Relaxed structures from a DFT study of Bi at the Σ13 (431)[-111] symmetric tilt grain boundary in fcc Cu

They can include metastable forms and reference structures, such as a clean host or a free molecule. Learned potentials proposed many of the starting structures, and made any amorphous part.

A slab (1 Bi and 204 Cu atoms), relaxed in r2SCAN with the first 30 atoms held:
205
Lattice="8.2576 5.2632 0 -2.0644 10.5264 0 0 0 36.46" pbc="T T F"
Cu -0.029 3.389 15.951
Cu 2.035 8.652 15.951
Cu 4.101 13.914 15.951
Cu 2.105 2.071 16.213
Cu 4.17 7.334 16.213
Cu 6.234 12.597 16.213
Cu 0.033 5.803 16.358
Cu 6.226 5.803 16.358
Cu 2.098 11.066 16.358
Cu -0.005 1.479 17.526
Cu 4.051 5.285 17.508
Cu 2.059 6.742 17.526
Cu -0.078 10.548 17.508
Cu 6.115 10.548 17.508
Cu 4.125 12.004 17.526
Cu 4.105 2.859 17.551
Cu 1.799 4.215 17.596
Cu -0.025 8.122 17.551
Cu 6.169 8.122 17.551
Cu 3.864 9.479 17.596
Cu 5.928 14.742 17.596
Cu 0.005 5.762 18.693
Cu 6.199 5.762 18.693
Cu 2.071 11.025 18.693
Cu 2.086 2.026 18.859
Cu 4.151 7.29 18.859
Cu 6.215 12.553 18.859
Cu -0.052 3.346 19.14
Cu 2.012 8.609 19.14
Cu 4.077 13.871 19.14
Cu 4.169 4.811 6.502
Cu 0.04 10.074 6.501
Cu 6.233 10.073 6.501
Cu 0.014 3.4 6.798
Cu 2.079 8.664 6.798
Cu 4.143 13.926 6.799
Cu 2.069 1.974 7.098
Cu 4.134 7.238 7.097
Cu 6.197 12.5 7.098
Cu 0.015 5.821 7.394
Cu 6.209 5.821 7.394
Cu 2.079 11.084 7.395
Cu 2.07 4.392 7.726
Cu 4.134 9.656 7.726
Cu 6.198 14.919 7.726
Cu 4.125 2.948 8.063
Cu -0.004 8.211 8.062
Cu 6.19 8.211 8.062
Cu -0.001 1.537 8.406
Cu 2.064 6.8 8.406
Cu 4.128 12.063 8.406
Cu 4.125 5.416 8.818
Cu -0.005 10.678 8.818
Cu 6.189 10.678 8.818
Cu 0.012 3.987 9.159
Cu 6.205 3.988 9.159
Cu 2.077 9.251 9.159
Cu 2.073 2.582 9.517
Cu 4.137 7.846 9.515
Cu 6.201 13.108 9.516
Cu 0.023 6.425 9.844
Cu 6.216 6.425 9.845
Cu 2.088 11.688 9.845
Cu 2.082 5.008 10.209
Cu 4.146 10.272 10.209
Cu 6.21 15.534 10.21
Cu 4.14 3.581 10.532
Cu 0.011 8.845 10.531
Cu 6.205 8.844 10.532
Cu 0.019 2.169 10.909
Cu 2.084 7.433 10.909
Cu 4.148 12.695 10.909
Cu 4.155 6.023 11.251
Cu 0.026 11.285 11.252
Cu 6.219 11.286 11.251
Cu 0.022 4.594 11.589
Cu 6.215 4.594 11.59
Cu 2.086 9.857 11.59
Cu 2.074 3.184 11.974
Cu 4.139 8.447 11.972
Cu 6.203 13.71 11.973
Cu 0.031 7.027 12.297
Cu 6.224 7.027 12.299
Cu 2.095 12.29 12.298
Cu 0.039 0.352 12.67
Cu 2.104 5.616 12.67
Cu 4.168 10.879 12.67
Cu 4.14 4.177 12.954
Cu 0.011 9.44 12.954
Cu 6.205 9.441 12.953
Cu 0.018 2.778 13.398
Cu 2.083 8.041 13.399
Cu 4.147 13.303 13.399
Cu 2.107 1.381 13.716
Cu 4.172 6.645 13.716
Cu 6.236 11.909 13.716
Cu 0.046 5.195 14.009
Cu 6.239 5.194 14.01
Cu 2.11 10.457 14.01
Cu 2.051 3.799 14.466
Cu 4.116 9.062 14.467
Cu 6.18 14.326 14.466
Cu 0.03 7.639 14.771
Cu 6.223 7.64 14.772
Cu 2.094 12.903 14.771
Cu 0.074 0.946 15.132
Cu 2.139 6.208 15.132
Cu 4.204 11.471 15.133
Cu 4.161 4.746 15.294
Cu 0.031 10.009 15.294
Cu 6.226 10.01 15.294
Cu 4.113 4.694 19.723
Cu -0.016 9.955 19.723
Cu 6.179 9.958 19.723
Cu 0.039 0.895 19.915
Cu 2.103 6.158 19.914
Cu 4.168 11.42 19.914
Cu 0.001 7.59 20.295
Cu 6.194 7.593 20.29
Cu 2.065 12.854 20.296
Cu 2.02 3.753 20.605
Cu 4.085 9.018 20.601
Cu 6.147 14.28 20.599
Cu 0.002 5.144 21.046
Cu 6.194 5.147 21.042
Cu 2.067 10.409 21.046
Cu 2.07 1.326 21.337
Cu 4.134 6.591 21.336
Cu 6.199 11.854 21.335
Cu -0.013 2.725 21.666
Cu 2.053 7.99 21.668
Cu 4.115 13.25 21.667
Cu 4.105 4.132 22.087
Cu -0.022 9.393 22.088
Cu 6.173 9.393 22.09
Cu 0 0.302 22.381
Cu 2.063 5.568 22.383
Cu 4.128 10.829 22.388
Cu -0.004 6.974 22.762
Cu 6.187 6.98 22.756
Cu 2.056 12.241 22.761
Cu 2.042 3.131 23.09
Cu 4.109 8.398 23.089
Cu 6.171 13.656 23.086
Cu -0.011 4.543 23.471
Cu 6.179 4.544 23.457
Cu 2.049 9.808 23.468
Cu 4.116 5.974 23.798
Cu -0.011 11.232 23.8
Cu 6.182 11.232 23.797
Cu -0.013 2.122 24.139
Cu 2.051 7.389 24.147
Cu 4.112 12.648 24.146
Cu 4.108 3.537 24.515
Cu -0.023 8.794 24.512
Cu 6.177 8.8 24.518
Cu 2.051 4.957 24.842
Cu 6.177 15.483 24.837
Cu 4.113 10.221 24.851
Cu -0.016 6.37 25.215
Cu 6.173 6.373 25.2
Cu 2.047 11.638 25.211
Cu 2.046 2.523 25.56
Cu 4.108 7.792 25.561
Cu 6.169 13.047 25.551
Cu -0.018 3.935 25.918
Cu 6.171 3.944 25.901
Cu 2.039 9.209 25.919
Cu 4.11 5.367 26.251
Cu -0.024 10.619 26.256
Cu 6.17 10.63 26.262
Cu -0.026 1.513 26.596
Cu 2.048 6.783 26.597
Cu 4.113 12.051 26.608
Cu 4.11 2.938 26.962
Cu -0.024 8.199 26.959
Cu 6.165 8.197 26.957
Cu 2.044 4.353 27.29
Cu 4.101 9.613 27.296
Cu 6.165 14.869 27.277
Cu -0.036 5.76 27.646
Cu 6.164 5.769 27.641
Cu 2.033 11.034 27.645
Cu 2.021 1.905 28.006
Cu 4.088 7.153 28.051
Cu 6.166 12.43 28.053
Cu -0.046 3.309 28.385
Cu 2.035 8.563 28.389
Cu 4.093 13.832 28.386
Cu 4.094 4.754 28.719
Cu -0.03 9.981 28.74
Cu 6.167 10.014 28.739
Cu -0.045 0.912 29.085
Cu 2.042 6.164 29.052
Cu 4.121 11.439 29.053
Cu -0.026 7.572 29.365
Cu 6.151 7.591 29.363
Cu 2.063 12.876 29.413
Cu 4.107 9.024 29.648
Cu 2.037 3.758 29.697
Cu 6.161 14.281 29.662
Cu 0.006 5.16 29.968
Cu 6.173 5.155 29.962
Cu 2.091 10.416 30
Bi 2.007 1.29 30.857

A slab (1 Bi and 203 Cu atoms), relaxed in r2SCAN with the first 30 atoms held:
204
Lattice="8.2576 5.2632 0 -2.0644 10.5264 0 0 0 36.46" pbc="T T F"
Cu -0.029 3.389 15.951
Cu 2.035 8.652 15.951
Cu 4.101 13.914 15.951
Cu 2.105 2.071 16.213
Cu 4.17 7.334 16.213
Cu 6.234 12.597 16.213
Cu 0.033 5.803 16.358
Cu 6.226 5.803 16.358
Cu 2.098 11.066 16.358
Cu -0.005 1.479 17.526
Cu 4.051 5.285 17.508
Cu 2.059 6.742 17.526
Cu -0.078 10.548 17.508
Cu 6.115 10.548 17.508
Cu 4.125 12.004 17.526
Cu 4.105 2.859 17.551
Cu 1.799 4.215 17.596
Cu -0.025 8.122 17.551
Cu 6.169 8.122 17.551
Cu 3.864 9.479 17.596
Cu 5.928 14.742 17.596
Cu 0.005 5.762 18.693
Cu 6.199 5.762 18.693
Cu 2.071 11.025 18.693
Cu 2.086 2.026 18.859
Cu 4.151 7.29 18.859
Cu 6.215 12.553 18.859
Cu -0.052 3.346 19.14
Cu 2.012 8.609 19.14
Cu 4.077 13.871 19.14
Cu 4.169 4.811 6.502
Cu 0.041 10.074 6.501
Cu 6.234 10.074 6.5
Cu 0.015 3.401 6.797
Cu 2.079 8.664 6.798
Cu 4.143 13.926 6.798
Cu 2.069 1.974 7.097
Cu 4.133 7.237 7.098
Cu 6.198 12.5 7.096
Cu 0.015 5.821 7.394
Cu 6.209 5.821 7.394
Cu 2.08 11.085 7.394
Cu 2.07 4.393 7.726
Cu 4.135 9.656 7.724
Cu 6.199 14.919 7.724
Cu 4.126 2.948 8.062
Cu -0.004 8.211 8.062
Cu 6.19 8.211 8.06
Cu -0.001 1.537 8.404
Cu 2.063 6.8 8.405
Cu 4.128 12.064 8.405
Cu 4.125 5.416 8.818
Cu -0.004 10.679 8.817
Cu 6.189 10.679 8.817
Cu 0.012 3.988 9.158
Cu 6.206 3.988 9.158
Cu 2.077 9.251 9.158
Cu 2.073 2.582 9.515
Cu 4.137 7.846 9.515
Cu 6.202 13.109 9.514
Cu 0.023 6.425 9.845
Cu 6.216 6.426 9.844
Cu 2.088 11.688 9.845
Cu 2.081 5.009 10.209
Cu 4.145 10.272 10.208
Cu 6.21 15.536 10.208
Cu 4.14 3.582 10.532
Cu 0.011 8.845 10.531
Cu 6.204 8.845 10.53
Cu 0.019 2.17 10.908
Cu 2.083 7.433 10.908
Cu 4.148 12.696 10.908
Cu 4.154 6.023 11.251
Cu 0.026 11.286 11.251
Cu 6.218 11.287 11.251
Cu 0.021 4.594 11.589
Cu 6.215 4.594 11.589
Cu 2.086 9.857 11.589
Cu 2.074 3.184 11.972
Cu 4.138 8.448 11.972
Cu 6.202 13.711 11.972
Cu 0.03 7.027 12.298
Cu 6.224 7.028 12.297
Cu 2.095 12.291 12.298
Cu 0.039 0.353 12.669
Cu 2.103 5.616 12.671
Cu 4.168 10.88 12.669
Cu 4.141 4.178 12.953
Cu 0.011 9.441 12.954
Cu 6.204 9.441 12.952
Cu 0.018 2.778 13.397
Cu 2.082 8.04 13.398
Cu 4.147 13.304 13.398
Cu 2.107 1.383 13.715
Cu 4.171 6.646 13.715
Cu 6.235 11.909 13.716
Cu 0.045 5.194 14.009
Cu 6.239 5.195 14.009
Cu 2.11 10.458 14.009
Cu 2.052 3.799 14.465
Cu 4.116 9.062 14.466
Cu 6.18 14.326 14.467
Cu 0.03 7.64 14.772
Cu 6.223 7.64 14.771
Cu 2.094 12.904 14.772
Cu 0.074 0.946 15.131
Cu 2.139 6.208 15.133
Cu 4.204 11.472 15.132
Cu 4.161 4.747 15.294
Cu 0.031 10.01 15.293
Cu 6.225 10.01 15.294
Cu 4.115 4.696 19.727
Cu -0.014 9.957 19.724
Cu 6.179 9.958 19.723
Cu 0.039 0.894 19.915
Cu 2.103 6.158 19.918
Cu 4.17 11.42 19.913
Cu 0 7.592 20.293
Cu 6.194 7.593 20.292
Cu 2.065 12.856 20.292
Cu 2.021 3.754 20.598
Cu 4.085 9.018 20.599
Cu 6.15 14.281 20.6
Cu 0.003 5.148 21.045
Cu 6.196 5.147 21.044
Cu 2.069 10.412 21.043
Cu 2.071 1.328 21.337
Cu 4.134 6.591 21.337
Cu 6.2 11.854 21.338
Cu -0.01 2.725 21.666
Cu 2.052 7.989 21.665
Cu 4.117 13.251 21.666
Cu 4.107 4.13 22.091
Cu -0.019 9.394 22.087
Cu 6.174 9.396 22.087
Cu 0.001 0.303 22.387
Cu 2.065 5.563 22.391
Cu 4.132 10.83 22.385
Cu -0.004 6.981 22.761
Cu 6.188 6.978 22.755
Cu 2.059 12.243 22.759
Cu 2.046 3.135 23.088
Cu 4.108 8.397 23.083
Cu 6.173 13.659 23.088
Cu -0.01 4.544 23.465
Cu 6.18 4.542 23.463
Cu 2.052 9.81 23.46
Cu 4.118 5.968 23.799
Cu -0.011 11.236 23.802
Cu 6.185 11.236 23.799
Cu -0.011 2.126 24.143
Cu 2.053 7.385 24.141
Cu 4.119 12.651 24.143
Cu 4.11 3.536 24.518
Cu -0.02 8.806 24.514
Cu 6.175 8.799 24.508
Cu 4.115 10.219 24.843
Cu 6.178 15.484 24.846
Cu 2.052 4.953 24.867
Cu -0.013 6.374 25.203
Cu 6.18 6.37 25.2
Cu 2.055 11.64 25.205
Cu 4.111 7.782 25.545
Cu 2.047 2.529 25.561
Cu 6.176 13.053 25.564
Cu -0.017 3.944 25.919
Cu 6.175 3.942 25.912
Cu 2.042 9.206 25.898
Cu 6.173 10.625 26.248
Cu 4.107 5.359 26.261
Cu -0.018 10.644 26.262
Cu -0.015 1.523 26.601
Cu 2.048 6.781 26.603
Cu 4.122 12.042 26.605
Cu -0.02 8.205 26.942
Cu 6.175 8.192 26.943
Cu 4.108 2.936 26.956
Cu 2.038 4.342 27.334
Cu 4.099 9.598 27.271
Cu 6.18 14.877 27.289
Cu -0.038 5.779 27.628
Cu 6.15 5.763 27.637
Cu 2.029 11.032 27.632
Cu 4.087 7.151 28.037
Cu 2.027 1.92 28.067
Cu 6.171 12.412 28.07
Cu -0.047 3.322 28.404
Cu 2.027 8.571 28.371
Cu 4.111 13.828 28.381
Cu 4.096 4.748 28.747
Cu -0.027 10.037 28.725
Cu 6.136 9.998 28.703
Cu -0.031 0.919 29.047
Cu 4.116 11.423 29.047
Cu 2.026 6.198 29.069
Cu -0.028 7.648 29.356
Cu 6.148 7.581 29.352
Cu 2.103 12.819 29.373
Cu 4.1 9.005 29.644
Cu 6.176 14.3 29.657
Cu 6.203 5.159 29.956
Cu -0.119 5.275 29.957
Cu 2.078 10.404 29.954
Bi 2.028 3.674 30.288

A slab (1 Bi and 203 Cu atoms), relaxed in r2SCAN with the first 30 atoms held:
204
Lattice="8.2576 5.2632 0 -2.0644 10.5264 0 0 0 36.46" pbc="T T F"
Cu -0.029 3.389 15.951
Cu 2.035 8.652 15.951
Cu 4.101 13.914 15.951
Cu 2.105 2.071 16.213
Cu 4.17 7.334 16.213
Cu 6.234 12.597 16.213
Cu 0.033 5.803 16.358
Cu 6.226 5.803 16.358
Cu 2.098 11.066 16.358
Cu -0.005 1.479 17.526
Cu 4.051 5.285 17.508
Cu 2.059 6.742 17.526
Cu -0.078 10.548 17.508
Cu 6.115 10.548 17.508
Cu 4.125 12.004 17.526
Cu 4.105 2.859 17.551
Cu 1.799 4.215 17.596
Cu -0.025 8.122 17.551
Cu 6.169 8.122 17.551
Cu 3.864 9.479 17.596
Cu 5.928 14.742 17.596
Cu 0.005 5.762 18.693
Cu 6.199 5.762 18.693
Cu 2.071 11.025 18.693
Cu 2.086 2.026 18.859
Cu 4.151 7.29 18.859
Cu 6.215 12.553 18.859
Cu -0.052 3.346 19.14
Cu 2.012 8.609 19.14
Cu 4.077 13.871 19.14
Cu 4.17 4.811 6.5
Cu 0.041 10.074 6.501
Cu 6.234 10.075 6.501
Cu 0.015 3.401 6.797
Cu 2.079 8.664 6.798
Cu 4.143 13.927 6.797
Cu 2.069 1.974 7.096
Cu 4.134 7.238 7.096
Cu 6.199 12.501 7.097
Cu 0.016 5.821 7.393
Cu 6.209 5.821 7.393
Cu 2.08 11.084 7.394
Cu 2.07 4.393 7.724
Cu 4.134 9.656 7.725
Cu 6.199 14.919 7.725
Cu 4.126 2.948 8.061
Cu -0.003 8.211 8.062
Cu 6.19 8.212 8.062
Cu -0.001 1.538 8.405
Cu 2.064 6.8 8.405
Cu 4.128 12.064 8.404
Cu 4.125 5.416 8.816
Cu -0.004 10.679 8.817
Cu 6.189 10.679 8.817
Cu 0.013 3.988 9.158
Cu 6.206 3.988 9.158
Cu 2.077 9.251 9.158
Cu 2.073 2.583 9.514
Cu 4.137 7.846 9.515
Cu 6.202 13.109 9.515
Cu 0.023 6.425 9.844
Cu 6.217 6.425 9.844
Cu 2.088 11.688 9.844
Cu 2.081 5.009 10.208
Cu 4.145 10.272 10.208
Cu 6.21 15.536 10.208
Cu 4.14 3.582 10.531
Cu 0.011 8.845 10.531
Cu 6.205 8.846 10.531
Cu 0.019 2.17 10.908
Cu 2.083 7.433 10.908
Cu 4.148 12.696 10.907
Cu 4.155 6.024 11.251
Cu 0.026 11.286 11.251
Cu 6.219 11.287 11.251
Cu 0.022 4.594 11.589
Cu 6.215 4.594 11.588
Cu 2.086 9.857 11.589
Cu 2.074 3.184 11.972
Cu 4.138 8.447 11.972
Cu 6.203 13.711 11.972
Cu 0.031 7.028 12.298
Cu 6.224 7.028 12.297
Cu 2.095 12.291 12.297
Cu 0.039 0.353 12.67
Cu 2.104 5.616 12.669
Cu 4.168 10.88 12.67
Cu 4.14 4.178 12.953
Cu 0.012 9.441 12.953
Cu 6.205 9.441 12.954
Cu 0.018 2.778 13.398
Cu 2.083 8.041 13.398
Cu 4.147 13.305 13.396
Cu 2.107 1.383 13.715
Cu 4.172 6.646 13.716
Cu 6.236 11.909 13.715
Cu 0.047 5.195 14.009
Cu 6.239 5.194 14.009
Cu 2.11 10.458 14.009
Cu 2.052 3.8 14.466
Cu 4.116 9.063 14.466
Cu 6.18 14.326 14.467
Cu 0.03 7.64 14.772
Cu 6.223 7.641 14.771
Cu 2.094 12.903 14.772
Cu 0.074 0.946 15.132
Cu 2.139 6.209 15.132
Cu 4.203 11.473 15.131
Cu 4.161 4.746 15.294
Cu 0.032 10.011 15.293
Cu 6.226 10.011 15.294
Cu 4.113 4.694 19.722
Cu -0.014 9.956 19.724
Cu 6.177 9.956 19.723
Cu 0.04 0.893 19.915
Cu 2.103 6.156 19.914
Cu 4.168 11.42 19.918
Cu 0.001 7.592 20.294
Cu 6.196 7.59 20.293
Cu 2.066 12.855 20.293
Cu 2.021 3.752 20.602
Cu 4.085 9.016 20.603
Cu 6.149 14.278 20.603
Cu 0.002 5.145 21.044
Cu 6.195 5.142 21.042
Cu 2.067 10.409 21.044
Cu 2.069 1.324 21.337
Cu 4.133 6.591 21.336
Cu 6.2 11.851 21.334
Cu -0.013 2.723 21.667
Cu 2.053 7.987 21.666
Cu 4.117 13.249 21.673
Cu 4.107 4.133 22.087
Cu -0.021 9.393 22.089
Cu 6.171 9.392 22.088
Cu 0.001 0.299 22.386
Cu 2.066 5.564 22.387
Cu 4.129 10.828 22.389
Cu -0.006 6.976 22.758
Cu 6.185 6.973 22.755
Cu 2.058 12.241 22.758
Cu 2.043 3.129 23.086
Cu 4.108 8.396 23.094
Cu 6.173 13.655 23.09
Cu -0.012 4.542 23.463
Cu 6.181 4.542 23.466
Cu 2.051 9.806 23.464
Cu 4.117 5.972 23.801
Cu -0.01 11.232 23.803
Cu 6.183 11.23 23.798
Cu -0.015 2.119 24.139
Cu 2.052 7.386 24.142
Cu 4.115 12.646 24.154
Cu 4.107 3.538 24.51
Cu -0.02 8.796 24.517
Cu 6.177 8.793 24.51
Cu 2.047 4.952 24.846
Cu 6.178 15.479 24.849
Cu 4.113 10.22 24.855
Cu -0.015 6.369 25.205
Cu 6.181 6.372 25.208
Cu 2.052 11.636 25.204
Cu 2.039 2.521 25.552
Cu 4.112 7.788 25.559
Cu 6.166 13.043 25.557
Cu -0.021 3.935 25.912
Cu 6.172 3.935 25.916
Cu 2.041 9.198 25.912
Cu 4.109 5.367 26.254
Cu -0.026 10.625 26.257
Cu 6.171 10.617 26.252
Cu -0.015 1.517 26.603
Cu 2.051 6.778 26.598
Cu 4.105 12.029 26.634
Cu 4.096 2.931 26.943
Cu -0.032 8.191 26.953
Cu 6.163 8.2 26.956
Cu 2.043 4.342 27.285
Cu 4.095 9.623 27.294
Cu 6.177 14.869 27.295
Cu -0.032 5.761 27.636
Cu 6.156 5.763 27.639
Cu 2.021 11.031 27.616
Cu 6.154 12.409 28.028
Cu 2.03 1.887 28.056
Cu 4.092 7.166 28.057
Cu -0.039 3.297 28.39
Cu 2.03 8.572 28.384
Cu 4.081 13.832 28.367
Cu 4.095 4.76 28.722
Cu -0.017 10.006 28.75
Cu 6.169 10.005 28.739
Cu -0.015 0.894 29.055
Cu 2.045 6.181 29.053
Cu -0.018 7.587 29.362
Cu 6.173 7.574 29.361
Cu 2.031 12.863 29.362
Cu 2.043 3.759 29.646
Cu 4.126 9.026 29.645
Cu 6.17 14.261 29.674
Cu 2.126 10.462 29.915
Cu 0.019 5.159 29.96
Cu 6.2 5.156 29.958
Bi 4.526 11.785 30.243
